* TiPo [#194]: r2SCAN interband ε_2 at 0.5 eV 23, interband ε_2 at 0.75 eV 17, interband ε_2 at 1 eV 15, interband ε_2 at 1.25 eV 9.5, interband ε_2 at 1.5 eV 6.7, interband ε_2 at 2 eV 7.3
* CaIr4Ga6 [#121]: r2SCAN interband ε_2 at 0.5 eV 59, interband ε_2 at 0.75 eV 55, interband ε_2 at 1 eV 32, interband ε_2 at 1.25 eV 25, interband ε_2 at 1.5 eV 22, interband ε_2 at 2 eV 14